Simulation summary

MACE-MPA-0 (machine-learned potential) predicts that Pb2Cd2SeTe3 in Pmmm has a lowest ω_opt(Γ) (< 0 if imaginary) of -67.93 cm⁻¹.

GFN1-xTB (tight binding) predicts that Sn2Si2CGe3 in Amm2 (+0.5% [010] uniaxial strain) has a mean atomic volume of 22 Å³ per atom.

PBEsol gives Mo3ReS4Te4 in Pm (at 2 GPa) a density of states N(E) averaged over approximately EF ± 0.4 eV of 0.352 states/eV per atom.

SevenNet-0 (machine-learned potential) gives Ag2TaNbO6 in Amm2 (remark: without LO-TO splitting) a highest optical phonon frequency at Γ of 865 cm⁻¹.

SevenNet-l3i5 (machine-learned potential) predicts that Ta3Nb4VN8 in Cm (+1.2% (001) biaxial strain) has a mean atomic volume of 11 Å³ per atom.

PBE gives AgLiClBr in P3m1 (+3% biaxial (10-10) strain at constant perpendicular cell length) a strain energy of 6.110 meV/atom and a mean in-plane stress (negative in compression) of 1.376 GPa.

SevenNet-l3i5 (machine-learned potential) predicts that ScTaGa2As2 in F222 has an incompressibility of 122 GPa.

PBE predicts that CoPd2Au2Cu in Pm has an a-axis lattice constant of 4.917 angstrom, a length of lattice vector b of 2.795 angstrom, a c-axis lattice parameter of 6.625 angstrom, a mass density of 13.30 g/cm3, a nearest-neighbor distance averaged over all atoms of 2.627 angstrom and a β (conventional cell) of 90.50 degrees.

PBE predicts that ZnCdW2O8 in P2 (-1.6% uniaxial strain along [100]) (remark: doubtful) has an average electron effective mass of 1.73 mₑ.

SevenNet-0 (machine-learned potential) predicts that LaBiAl2O6 in I-42m (-1% [001] uniaxial strain) has a strain energy of 0.706 meV/atom and a uniaxial normal stress (compression negative) of -2.081 GPa.

PET-OMat-S (machine-learned potential) predicts that In8P5As2Sb in R3m has an incompressibility of 51 GPa.

rVV10 predicts that LuSnPBr in R3m has a mean atomic volume of 28 Å³ per atom.